Computed values

DFT-PBEsol gives randomly distributed substitutional Pd on Al sites in scandium trialuminide (Al₃Sc) (Pm3̄m) (2.9 defects per 100 lattice sites, i.e. 4% of the Al sublattice) a closest Pd···Pd contact of 3.00 angstrom, a smallest separation between any palladium atom and its nearest scandium neighbour of 2.87 angstrom, a smallest separation between any palladium atom and its nearest aluminum neighbour of 2.72 angstrom, a closest Sc···Sc contact of 3.97 angstrom, a smallest separation between any scandium atom and its nearest aluminum neighbour of 2.80 angstrom and a closest Al···Al contact of 2.74 angstrom.